DFT results

Rb<sub>2</sub>ZrF<sub>4</sub>Cl<sub>2</sub> (C2/m, #12) / SevenNet-0 (machine-learned potential) / isotropic shear modulus μ (Hill approximation): 7.13 GPa / Young's modulus (Voigt–Reuss–Hill average): 18.28 GPa / ν<sub>VRH</sub>: 0.283 / longitudinal sound speed in the polycrystalline material: 2.714 km s⁻¹ / transverse sound velocity v<sub>t</sub> of the polycrystalline aggregate: 1.494 km s⁻¹ / Debye temperature derived from elastic moduli: 172.7 K
ordered ZnS<sub>0.6</sub>Se<sub>0.4</sub> (I-4m2, #119) / GGA-PBEsol / frequency of the lowest Γ-point optical mode (negative values denote imaginary frequencies): 57.38 1/cm / orientationally averaged electronic relative permittivity ε<sub>r</sub>,∞: 6.620 / polarization-averaged long-wavelength refractive index: 2.573 / double refraction (n<sub>e</sub> − n<sub>o</sub>): -0.011